rev-vdW-DF2//r²SCAN+rVV10 gives the reaction [CH3O3S]* + Mo(CO)6 → [CH3O3S]Mo(CO)5* + CO at a full inhibitor layer of methanesulfonic acid (bound by MeSO3H → CH3SO3* + ½ H2; 5.9 per nm²), less one molecule per cell, on bare molybdenum(110) (slab cell with a surface area of 1.54 nm²) (remark: not checked against measurements; the reference layer relaxed to a lower form) a transition-state energy (relative to the separated reactants) of 0.83 eV, an activation barrier (from the adsorbed state) of 1.22 eV, a reaction energy (from the separated reactants to the adsorbed products) of 0.42 eV and a reaction energy (from the separated reactants to the separated products) of 0.56 eV.